Q: What does r²SCAN give for HfZrTi2Ni4Si4 (space group Cm) (+0.8% uniaxial strain along [100])?
A: The longest distance from Zr to its first shell of neighbours is 3.417 Å.

Q: What does r2SCAN+rVV10 give for TiZrVTe6 (space group Cm) (+1.6% biaxial strain in the (001) plane)?
A: The longest distance from Zr to its first shell of neighbours is 2.908 Å and the strain normal to the (001) plane is -0.699 %.

Q: What does r2SCAN+D3(BJ) give for HfZrTiTe6 (space group Cm) (+2% uniaxial strain along [010])?
A: The longest distance from Zr to its first shell of neighbours is 2.905 Å and the mean transverse strain is -0.486 %.

Q: What does GGA-PBEsol give for Pb2ZrTiO6 (space group Pmm2) (+1.5% biaxial strain in the (001) plane)?
A: The longest distance from Zr to its first shell of neighbours is 2.208 Å and the strain normal to the (001) plane is -1.938 %.